| Formula | Symmetry | Method | Surface energy [J/m²] |
|---|---|---|---|
| BaLu4Rh5(001) surface | #123 | DFT (PBE) | 0.25 |
| Sr3Ir4Sn4(110) surface | #217 | r²SCAN+rVV10 | 1.31 |
| Ba2Th5Si12(0001) surface | #191 | r²SCAN+rVV10 | 0.36 |
| MoPt(100) surface | #51 | DFT (PBE) | 2.29 |